First-principles data

B3PW91 gives potassium sodium oxide (K$_{3}$NaO$_{2}$) in P$\bar{3}$m1 a mixing enthalpy with respect to P$\bar{3}$m1 Na$_{2}$O and P$\bar{3}$m1 K$_{2}$O of 8.779 meV atom⁻¹.